First-principles data

Calculations on CdCl2 → CdCl + Cl (gas phase) with PBE0-D3(BJ)//ωB97X-D3(BJ) (remark: not checked against measurements) yield a 0 K bond dissociation energy of 3.84 eV. Calculations on the gas-phase dissociation GeH(OMe)2 → Ge(OMe)2 + H with PBE0-D3(BJ)//ωB97X-D3(BJ) (remark: not checked against measurements) yield a 0 K bond dissociation energy of 1.11 eV. With r2SCAN-D4//ωB97X-D3(BJ), we obtain for CF3CH2CH3 → CF3CH2CH2 + H (gas phase) (parent molecule: 1,1,1-trifluoropropane) (remark: not checked against measurements) a 0 K bond dissociation energy of 4.13 eV. With CCSD(T)//ωB97X-D3(BJ), we obtain for FeBr(CO) → Fe(CO) + Br (gas phase) (remark: not checked against measurements; a ground state's spin is unsure) a 0 K bond dissociation energy of 4.37 eV. Calculations on the gas-phase dissociation BiMe2 → BiMe + CH3 with CCSD(T)//ωB97X-D3(BJ) (remark: not checked against measurements) yield a 0 K bond dissociation energy of 1.70 eV. With B2GP-PLYP-D3(BJ)//ωB97X-D3(BJ), we obtain for RhOF2 → RhF2 + O (gas phase) (remark: not checked against measurements) a 0 K bond dissociation energy of 3.47 eV. With PBE0-D3(BJ)//ωB97X-D3(BJ), we obtain for SnFI → SnI + F (gas phase) (remark: not checked against measurements) a 0 K bond dissociation energy of 4.83 eV. With PBE0-D3(BJ)//ωB97X-D3(BJ), we obtain for the gas-phase dissociation Si2H5(NiPr2) → NiPr2 + Si2H5 (parent molecule: (diisopropylamino)disilane) (remark: not checked against measurements) a 0 K bond dissociation energy of 3.44 eV. Calculations on the gas-phase dissociation TiCpF3 → TiF3 + Cp with ωB97M-V//ωB97X-D3(BJ) (remark: not checked against measurements) yield a 0 K bond dissociation energy of 2.99 eV. With r2SCAN-D4//ωB97X-D3(BJ), we obtain for the gas-phase dissociation Ir(OAc)3 → Ir(OAc)2 + OAc (remark: not checked against measurements) a 0 K bond dissociation energy of 3.25 eV. Calculations on Se(CF3)Cl → Se(CF3) + Cl (gas phase) with PBE0-D3(BJ)//ωB97X-D3(BJ) (remark: not checked against measurements) yield a 0 K bond dissociation energy of 2.63 eV. With PBE0-D3(BJ)//ωB97X-D3(BJ), we obtain for the gas-phase dissociation BMe3(AsH3) → BMe3 + AsH3 (remark: not checked against measurements) a 0 K bond dissociation energy of 0.06 eV. Calculations on the gas-phase dissociation RuH(CO)2 → Ru(CO)2 + H with PBE0-D3(BJ)//ωB97X-D3(BJ) (remark: not checked against measurements) yield a 0 K bond dissociation energy of 2.64 eV. With B2GP-PLYP-D3(BJ)//ωB97X-D3(BJ), we obtain for Nb(O)H2 → Nb(O)H + H (gas phase) (remark: not checked against measurements) a 0 K bond dissociation energy of 2.84 eV. With PBE0-D3(BJ)//ωB97X-D3(BJ), we obtain for the gas-phase dissociation MeSH → SMe + H (parent molecule: methanethiol) (remark: not checked against measurements) a 0 K bond dissociation energy of 3.54 eV. Calculations on the gas-phase dissociation Si(O)MeF → SiMeF + O with PBE0-D3(BJ)//ωB97X-D3(BJ) (remark: not checked against measurements) yield a 0 K bond dissociation energy of 6.11 eV.